With HSE06 hybrid DFT, we obtain for stibiotantalite (O4SbTa) a net magnetic moment μ of 0.00 μ_B/atom.